Computed values

Crystal; Space group; Method; r2SCAN superconducting critical temperature from the anisotropic Eliashberg equations [K]
Ge2Hf3; P4/mbm, no. 127; anisotropic Eliashberg theory in r2SCAN; 1.0
TiSi2-type titanium digermanide; -; anisotropic Eliashberg theory in r2SCAN; 0.0
MoTcZr2; Fm-3m, no. 225; anisotropic Eliashberg theory in r2SCAN; 6.9
S2TiTl; P-3m1, no. 164; anisotropic Eliashberg theory in r2SCAN; 2.8
BeCuNb4; P4/mcc, no. 124; anisotropic Eliashberg theory in r2SCAN; 2.4
Ga4NbZr7; P-3m1, no. 164; anisotropic Eliashberg theory in r2SCAN; 1.1
H4InTi7; P4/mmm, no. 123; anisotropic Eliashberg theory in r2SCAN; 0.7
H4Li4Rh; I4/m, no. 87; anisotropic Eliashberg theory in r2SCAN; 0.1